Simulation summary

formula	symmetry	case	theory	remark	result	experiment
PtGe2	No. 225	(111) facet, 10.4 Å film	DFT-r2SCAN	-	average nearest-neighbour interatomic distance 2.563 angstrom; separation of the film's two opposite outermost atomic planes 8.511 angstrom; smallest interatomic separation 2.528 angstrom	-
SiGeS4	No. 88	-	DFT (LDA)	-	CBM effective mass 0.33 m_e	-
Mn2CoS3O3	No. 8	-	DFT-HSE06	-	near-Fermi-level density of states (DOS, window half-width ≈ 0.4 eV) 0.221 states/eV per atom; spin polarization near the Fermi level 52.39 %; maximum atom-resolved spin moment 2.991 Bohr magnetons	-
GeS2	Pc	-	vdW-DF3-opt2	-	calculated largest gap near E_F 2.296 eV; calculated occupied-unoccupied gap 2.296 eV	GeS2 (phase not stated): band gap = 3.4 eV
Pd5Te2	No. 12	(001) facet, 11.8 Å film	DFT-r2SCAN	doubtful: a label or description may not fit the structure that was computed	average nearest-neighbour interatomic distance 2.713 angstrom; separation of the film's two opposite outermost atomic planes 10.24 angstrom; smallest interatomic separation 2.677 angstrom	-
SrAuP	P213	(001) surface, 13.1 Å film	HISS	-	conduction band minimum below the vacuum level 3.45 eV	-
Sr2Ni3RuGe4	No. 21	-	MACE-MPA-0 (machine-learned potential)	-	E_form -0.51 eV atom⁻¹	-
Sr4AuZn3	Pmm2	Pt substituting for Au, 1 in 4	DFT-r2SCAN	-	unit-cell edge length a 4.549 angstrom; cell length b 4.590 angstrom; unit-cell edge length c 11.73 angstrom; average of the 2 shortest interatomic distances from the doping site 2.577 angstrom; relative variation of the volume per atom -0.807 %	-
Sr2Au6Zn3	R-3c	neutral Sr vacancy, 44-atom cell	DFT-PBEsol	-	near-Fermi-level density of states (DOS, window half-width ≈ 0.4 eV) 0.348 states/eV per atom	-
In2Ga3Al2N7	No. 8	carbon at the nitrogen position (next to 3 Al and 1 Ga), 1 in 21	DFT-HSE06	-	calculated occupied-unoccupied gap 1.112 eV; net spin magnetisation per cell 1 Bohr magnetons; maximum atom-resolved spin moment 0.461 Bohr magnetons	-
ScZrPSe	R3m	-	SCAN+rVV10	-	near-Fermi-level density of states (DOS, window half-width ≈ 0.4 eV) 0.313 states/eV per atom	-
SrLaO4	Cm	(010) surface, 8.1 Å film	HISS	doubtful	conduction band minimum below the vacuum level 5.13 eV	-